First-principles data

crystal & space group & case & functional & remark & result \\
\hline
cubic rhodium silicide & P2$_1$3 & constrained to the CoSi lattice & r2SCAN meta-GGA & - & density of states within about 0.2 eV of the Fermi energy 0.090 states/eV per atom \\
tetragonal MgTaRh$_2$ & I4/mmm & - & rev-vdW-DF2 & - & density of states within about 0.2 eV of the Fermi energy 0.381 states/eV per atom; average v$_F$ 5.224 10⁵ m/s \\
rhombohedral InGa$_2$BAs$_4$ & R3m & (0001) biaxial strain, ε$_∥$ = -2.4%, ε$_⊥$ = 0 & v2-sregTM & - & density of states within about 0.2 eV of the Fermi energy 0.030 states/eV per atom \\
trigonal Au$_2$CrO$_2$ & P-3m1 & (0001) biaxial strain, ε$_∥$ = +1%, ε$_⊥$ = 0 & DFT (PBEsol) & doubtful & density of states within about 0.2 eV of the Fermi energy 0.484 states/eV per atom \\
hcp Ru & P63/mmc & +3% uniaxial strain along [11-20], other dimensions held & HSE06 hybrid DFT & - & density of states within about 0.2 eV of the Fermi energy 0.648 states/eV per atom; average v$_F$ 7.917 10⁵ m/s; strain energy per atom 23.41 meV/atom; uniaxial tensile stress (negative in compression) 17.78 GPa \\
cubic TiNiCuAl & F-43m & (001) plane strained biaxially by +0.5% & optB86b-vdW & - & density of states within about 0.2 eV of the Fermi energy 0.521 states/eV per atom; average v$_F$ 3.108 10⁵ m/s; strain energy per atom 0.297 meV/atom; average of the two in-plane principal stresses (tension taken as positive) 0.762 GPa \\
tetragonal P$_2$O$_2$Te & I4/mmm & - & HSE06 hybrid DFT & - & density of states within about 0.2 eV of the Fermi energy 0.175 states/eV per atom \\
monoclinic KSeS$_7$ & Cm & - & DFT-LDA & - & density of states within about 0.2 eV of the Fermi energy 0.258 states/eV per atom \\
MgAu2Sn & P4/mmm & - & HSE06 hybrid DFT & - & density of states within about 0.2 eV of the Fermi energy 0.310 states/eV per atom \\
LaAuGa3 & I4mm & - & HSE06 hybrid DFT & - & density of states within about 0.2 eV of the Fermi energy 0.231 states/eV per atom \\
cubic RhGa$_3$ & Pm-3m & - & r2SCAN meta-GGA & - & density of states within about 0.2 eV of the Fermi energy 0.563 states/eV per atom \\
WTi2C3 & Cm & - & r2SCAN meta-GGA & - & density of states within about 0.2 eV of the Fermi energy 0.409 states/eV per atom; free-carrier plasma energy averaged over all directions 1.775 eV; ρ$_{0λ}$ averaged over transport directions 35.44 10⁻¹⁶ Ω m² \\
orthorhombic HfIrSi$_2$ & Pmn2$_1$ & - & HSE12s & - & density of states within about 0.2 eV of the Fermi energy 0.294 states/eV per atom \\
tetragonal HfMo$_3$N$_4$ & I4/mmm & - & BEEF-vdW & - & density of states within about 0.2 eV of the Fermi energy 0.693 states/eV per atom \\
trigonal PtPd$_2$ & P-3m1 & (0001) plane strained biaxially by +2% & r2SCAN meta-GGA & - & density of states within about 0.2 eV of the Fermi energy 1.842 states/eV per atom; average v$_F$ 3.093 10⁵ m/s; strain energy per atom 10.96 meV/atom; average of the two in-plane principal stresses (tension taken as positive) 5.570 GPa \\
hexagonal V$_2$Cu$_3$Ir$_3$ & P-6m2 & - & r2SCAN meta-GGA & - & density of states within about 0.2 eV of the Fermi energy 0.617 states/eV per atom \\
LaNi2P2 & I4/mmm & at 5 GPa & r2SCAN meta-GGA & - & density of states within about 0.2 eV of the Fermi energy 0.353 states/eV per atom; free-carrier plasma energy averaged over all directions 4.133 eV; intraband plasma frequency ω$_p$ (E ∥ ab) 3.936 eV; intraband plasma energy for polarisation parallel to the c axis 4.503 eV; ρ$_{0λ}$ averaged over transport directions 15.06 10⁻¹⁶ Ω m²; basal-plane resistivity scaling figure of merit (ρ$_{0λ}$) 16.76 10⁻¹⁶ Ω m² \\
TiMn2Si & Fm-3m & - & BLYP & - & density of states within about 0.2 eV of the Fermi energy 0.723 states/eV per atom; average v$_F$ 2.397 10⁵ m/s; spin polarization P close to the Fermi level -92.07 %; highest spin magnetic moment among all atomic sites 1.186 μ_B \\
hexagonal Ti$_2$RhPtPb$_2$ & P-6m2 & - & HSE06 hybrid DFT & - & density of states within about 0.2 eV of the Fermi energy 0.334 states/eV per atom \\
trigonal NiCu$_3$Ag$_2$ & P-3m1 & -1% strain applied along the [0001] axis & OFR2 & - & density of states within about 0.2 eV of the Fermi energy 0.465 states/eV per atom; strain energy per atom 0.697 meV/atom; uniaxial tensile stress (negative in compression) -1.815 GPa \\
Ru3Ir2Ag & P3m1 & - & HSE06 hybrid DFT & - & density of states within about 0.2 eV of the Fermi energy 0.758 states/eV per atom \\
MoPt2-type VPt$_2$ & Immm & - & r2SCAN meta-GGA & - & density of states within about 0.2 eV of the Fermi energy 0.648 states/eV per atom; average v$_F$ 4.923 10⁵ m/s \\
C49 titanium disilicide & Cmcm & (100) plane strained biaxially by +1% & WC & - & density of states within about 0.2 eV of the Fermi energy 0.268 states/eV per atom \\
tetragonal CaLaS$_2$ & P4/mmm & - & DFT (PBEsol) & - & density of states within about 0.2 eV of the Fermi energy 0.305 states/eV per atom; average v$_F$ 7.436 10⁵ m/s; G$_{VRH}$ 44.16 GPa; E$_{Hill}$ 111.0 GPa; elastic stiffness constant C$_{11}$ 133.3 GPa; elastic stiffness constant C$_{12}$ 74.99 GPa \\